{"compound": "InSb (space group F-43m) doped with 9.0×10²⁰ cm⁻³ Mg occupying 6.25% of the In sublattice", "system": "periodic impurity array (q = 0), undoped r2SCAN+rVV10 latt. params., w/o SOC", "method": "LAK on r²SCAN geometries", "remark": "not checked against measurements", "theoretical energy gap of the pure host crystal [eV]": 0.347}
{"compound": "P6_3mc InN with a substitutional S_N concentration of 4.5×10²⁰ cm⁻³ (1.39% of N sites)", "system": "neutral dopants in a periodic supercell, undoped r2SCAN lattice parameters, without SOC", "method": "TASK on r²SCAN geometries", "remark": "not checked against measurements", "theoretical energy gap of the pure host crystal [eV]": 0.585}
{"compound": "selenium-doped Si3Ge (P-4m2) containing 7.5×10²⁰ cm⁻³ of substitutional Se_Si (2.08% of that sublattice)", "system": "ordered alloy, neutral dopant supercell, mm2 site bonded to 2 Si and 2 Ge, cell not relaxed after doping (undoped r2SCAN lattice), no spin-orbit", "method": "HSE06 on r²SCAN geometries", "remark": "not checked against measurements", "theoretical energy gap of the pure host crystal [eV]": 0.908}
{"compound": "Mg-doped 4H-SiC (P6₃mc, 1.3×10²¹ cm⁻³, 2.78% of C sites substituted)", "system": "periodic array of neutral dopants, site beside 4 Si (quasi-cubic), at the undoped r2SCAN lattice, site symmetry 1, no spin-orbit coupling", "method": "HSE06 on r²SCAN geometries", "remark": "not checked against measurements", "theoretical energy gap of the pure host crystal [eV]": 3.137}
{"compound": "2H-MoTe2 (P63/mmc) with Sb on 6.25% of the Te sites (1.6×10²¹ cm⁻³)", "system": "bulk layered crystal, periodic array of neutral dopants, at the undoped r2SCAN+rVV10 lattice, no spin-orbit coupling", "method": "HSE06 on r²SCAN+rVV10 geometries", "remark": "not checked against measurements", "theoretical energy gap of the pure host crystal [eV]": 1.181}
{"compound": "As-doped diamond (Fd-3m) with [As] = 5.5×10²¹ cm⁻³ (3.12 at.% on C sites)", "system": "neutral dopants in a periodic supercell, undoped r2SCAN lattice parameters, without SOC", "method": "r²SCAN", "remark": "not checked against measurements", "theoretical energy gap of the pure host crystal [eV]": 4.331}